Computed values

| crystal | case | method | remark | ¹⁷O QCC (C_Q) [MHz] |
|---|---|---|---|---|
| amorphous InGaZnO4 of low density (4.75 g/cm³) | O atom (bonded to 1 In, 1 Ga and 1 Zn; 3.19 Å from the defect) at interstitial H (charge -1; as a hydroxyl; nearest metals Ga at 2.4 Å, In at 2.5 Å, Zn at 2.7 Å, In at 2.9 Å and In at 3.0 Å) | HSE06 on r2SCAN geometries | such values missed their lab check; a learned potential made the glass; metals trap two of the electrons, and in HSE06 such forms are almost never as stable as charge +1 | 4.68 |